Computed values

r2SCAN meta-GGA predicts that NiNbAs (space group Pnma, orthorhombic) has a total magnetic moment per atom of 0.0 Bohr magnetons per atom.
r2SCAN+rVV10 gives SbPS4 (antimony thiophosphate) (space group P-1, triclinic) a total magnetic moment per atom of 0.0 Bohr magnetons per atom.